MgCd5S3Te3 in Pm | PBE+D3(BJ) | enthalpy of formation: -0.60 eV per atom
Ga4TeSeS2 in P3m1, Si_Ga (site 4 of 4), 1/16 substitution | PET-OMat-S+D3(BJ) (machine-learned potential) | substitution energy: 1.19 eV
SrCuP in P63/mmc, neutral Cu-on-P antisite, 24-atom cell | r2SCAN | mean outward displacement of first-shell atoms from the defect site: 0.127 Å | maximum host-atom displacement: 0.127 Å
face-centered cubic lead (0 0 1) surface, slab thickness = 12.3 Å | WC (remark: doubtful: the k-mesh, or the interpolation on it, may be too coarse) | DOS near EF (about ±0.2 eV): 0.617 states/eV per atom
Be4NiSi in F-43m, Al_Be, 1/16 substitution | PET-OMat-S (machine-learned potential) | substitution energy: 1.55 eV
Al6Sb4AsP in C222 | MACE-MPA-0+D3(BJ) (machine-learned potential) | enthalpy of formation: -0.18 eV per atom
Ni2CdO4 in I41/a | PET-OMat-S (machine-learned potential) | bulk modulus: 128 GPa
wurtzite MgTe in P63mc, As substituting for Te, 1 in 18 | revTPSS | total magnetization of the cell: 1 μB | maximum site-projected spin moment: 0.221 μB
EuGaAl2As in P3m1 | PBEsol | lowest optical-branch frequency at the BZ center (negative for an imaginary mode): 84.31 cm-1
LiYS2 in R-3m, v_S^{0}, 28-site supercell, all Δμ = 0 relative to the elemental phases | r2SCAN (remark: doubtful: it includes the strain energy of another functional's geometry) | defect formation energy: 5.11 eV
HfSi2N4 in Pm | PBE (remark: doubtful: it includes the strain energy of another functional's geometry) | enthalpy of formation: -1.15 eV per atom
Cs2SnBr2I4 in I4/mmm | PBE | electron effective mass m*: 0.33 m₀